Simulation summary

r2SCAN+U predicts that FrMn(HSO4)(SO4)·2H2O (space group P1) has a Mn spin moment magnitude (with SOC) of 4.28 μ_B and a total spin magnetization with SOC of 5.00 μB per formula unit.
r2SCAN+U gives TlCoPuCl6 (space group Cc) a Co spin moment magnitude (with SOC) of 2.68 μ_B and a Pu spin moment magnitude (with SOC) of 4.56 μ_B.
r2SCAN+rVV10 predicts that Cs3SrPu2Cl9 (space group P-3m1) has a Pu spin moment magnitude (with SOC) of 5.19 μ_B and a total spin magnetization with SOC of 11.68 μB per formula unit.
r2SCAN gives Pu3PbH (space group Pm-3m) a Pu spin moment magnitude (with SOC) of 4.65 μ_B, a Pb spin moment magnitude (with SOC) of 0.22 μ_B and a total spin magnetization with SOC of 18.38 μB per formula unit.
r2SCAN+rVV10 predicts that Ag2Sc2NpSe6 (space group C2/m) has a Np spin moment magnitude (with SOC) of 2.90 μ_B.
r2SCAN predicts that Ca2HgOsO6 (space group R3) has an Os spin moment magnitude (with SOC) of 0.66 μ_B.
r2SCAN+U+rVV10 predicts that WOI3 (space group P42/mnm) has a W spin moment magnitude (with SOC) of 0.46 μ_B.
r2SCAN gives Ti2PtCu (space group I4/mmm) a Ti spin moment magnitude (with SOC) of 0.61 μ_B.
r2SCAN predicts that EuYbH2Br2 (space group P4mm) has a Eu spin moment magnitude (with SOC) of 6.66 μ_B and a total spin magnetization with SOC of 6.99 μB per formula unit.
r2SCAN+U+rVV10 gives tungsten(V) oxytrichloride (space group P42/mnm) a W spin moment magnitude (with SOC) of 0.39 μ_B.
r2SCAN+U gives Ca2MnTaO6 (space group P21/m) a Mn spin moment magnitude (with SOC) of 3.39 μ_B.
r2SCAN gives CmZn3As3 (space group R-3) a size of the spin moment μS per curium atom with spin-orbit interaction included of 6.57 μ_B.
r2SCAN+rVV10 predicts that GdYbSe3 (space group Cmcm) has a Gd spin moment magnitude (with SOC) of 6.97 μ_B and an Yb spin moment magnitude (with SOC) of 0.54 μ_B.
r2SCAN predicts that Co2RhIr (space group I-4m2) has a Co spin moment magnitude (with SOC) of 1.96 μ_B, a Rh spin moment magnitude (with SOC) of 0.17 μ_B, an Ir spin moment magnitude (with SOC) of 0.37 μ_B and a total spin magnetization with SOC of 4.20 μB per formula unit.
r2SCAN+rVV10 predicts that CeAuI6 (space group P-1) has a Ce spin moment magnitude (with SOC) of 0.44 μ_B.
r2SCAN predicts that HfCoNiZn (space group F-43m) has a Co spin moment magnitude (with SOC) of 1.39 μ_B and a Ni spin moment magnitude (with SOC) of 0.22 μ_B.
r2SCAN gives CaPtRhO6 (space group P-31c) a Pt spin moment magnitude (with SOC) of 0.27 μ_B, a Rh spin moment magnitude (with SOC) of 0.88 μ_B, an O spin moment magnitude (with SOC) of 0.22 μ_B and a total spin magnetization with SOC of 2.88 μB per formula unit.
r2SCAN+rVV10 predicts that NpBr3Cl (space group Pmma) has a Np spin moment magnitude (with SOC) of 2.73 μ_B.
r2SCAN gives La2MnRh3Sb4 (space group P-4m2) a Mn spin moment magnitude (with SOC) of 3.97 μ_B and a total spin magnetization with SOC of 4.02 μB per formula unit.
r2SCAN predicts that Np2O2Te (space group I4/mmm) has a Np spin moment magnitude (with SOC) of 3.16 μ_B.
r2SCAN predicts that AgTeO4 (space group P21/c) has an Ag spin moment magnitude (with SOC) of 0.37 μ_B.
r2SCAN gives WCoNi2 (space group I-4m2) a Co spin moment magnitude (with SOC) of 1.01 μ_B.
r2SCAN+rVV10 gives Ce2SnBr8 (space group C2/m) a Ce spin moment magnitude (with SOC) of 0.99 μ_B.
r2SCAN predicts that WFe2Ni (space group P4/mmm) has a W spin moment magnitude (with SOC) of 0.62 μ_B, a Fe spin moment magnitude (with SOC) of 1.74 μ_B, a Ni spin moment magnitude (with SOC) of 0.39 μ_B and a total spin magnetization with SOC of 2.07 μB per formula unit.
r2SCAN+U predicts that RaCuCmO2(BO3) (space group P4bm) has a Cu spin moment magnitude (with SOC) of 0.59 μ_B and a size of the spin moment μS per curium atom with spin-orbit interaction included of 6.34 μ_B.
r2SCAN gives CsNpTaO6 (space group Imma) a Np spin moment magnitude (with SOC) of 0.94 μ_B.
r2SCAN+U gives Fr2RbVF6 (space group R-3m) a V spin moment magnitude (with SOC) of 1.55 μ_B and a total spin magnetization with SOC of 2.00 μB per formula unit.
r2SCAN gives Hf3Mn2Ga6 (space group Pmmn) a Mn spin moment magnitude (with SOC) of 3.33 μ_B.
r2SCAN gives ReMnIr6 (space group P4/mmm) a Mn spin moment magnitude (with SOC) of 3.67 μ_B.
r2SCAN gives TiTa5Mo4 (space group P4/mmm) a Ti spin moment magnitude (with SOC) of 0.37 μ_B.
r2SCAN gives LaNiRh4Sn2 (space group R-3m) a Ni spin moment magnitude (with SOC) of 0.88 μ_B.
r2SCAN+rVV10 predicts that Ba7ZnBi2O2 (space group I4/mmm) has a Zn spin moment magnitude (with SOC) of 0.50 μ_B and a total spin magnetization with SOC of 2.02 μB per formula unit.